{"compound": "LaN2", "space_group": "I4/mmm", "method": "LAK", "density of states within about 0.4 eV of the Fermi level [states/eV per atom]": 0.570}
{"compound": "SnGe7", "space_group": "Imm2", "method": "DFT-PBEsol", "density of states within about 0.4 eV of the Fermi level [states/eV per atom]": 0.086}
{"compound": "TiNb2Mo3", "space_group": "Cmm2", "method": "OFR2", "density of states within about 0.4 eV of the Fermi level [states/eV per atom]": 0.968}
{"compound": "Cr3Ru", "space_group": "P4/mmm", "system": "W_{Cr} (13-fold site), 1 in 24", "method": "DFT-PBEsol", "density of states within about 0.4 eV of the Fermi level [states/eV per atom]": 1.080, "spin polarisation near the Fermi level [%]": 11.50, "net spin moment of the cell [μB]": 6.874, "largest spin moment on one atom [μB]": 0.696}
{"compound": "Hf2TiSnS4Se4", "space_group": "C2/m", "method": "rev-vdW-DF2", "density of states within about 0.4 eV of the Fermi level [states/eV per atom]": 0.218, "energy of mixing from HfTiS2Se2 and HfSnS2Se2 in the P2/m structure [meV/atom]": 21.62}
{"compound": "ZrTeS2", "space_group": "Pm", "method": "HSE06+D3(BJ)", "density of states within about 0.4 eV of the Fermi level [states/eV per atom]": 0.100}
{"compound": "SrMg6Sn2", "space_group": "P4/mmm", "method": "DFT-HSE06", "remark": "doubtful", "density of states within about 0.4 eV of the Fermi level [states/eV per atom]": 0.306}
{"compound": "Cr4AgZnS8", "space_group": "I-4m2", "system": "neutral Cr_{S} (next to 3 Cr and 1 Zn), 28-atom cell", "method": "DFT-r2SCAN", "density of states within about 0.4 eV of the Fermi level [states/eV per atom]": 0.112, "spin polarisation near the Fermi level [%]": 75.58, "net spin moment of the cell [μB]": 29.98, "largest spin moment on one atom [μB]": 3.903}